NaNiVO₄ in Cmcm was studied in PET-OMat-S (machine-learned potential) (remark: without LO-TO splitting), where its highest zone-center phonon equals 894 cm⁻¹.
Within DFT-PBEsol, Bi2CrIrO6 in P4mm (on the lattice of Bi2CrCoO6) (remark: doubtful) is found to have a density of states within about 0.2 eV of the Fermi level of 0.125 states/eV per atom and a spin polarisation near the Fermi level of 59.07 %.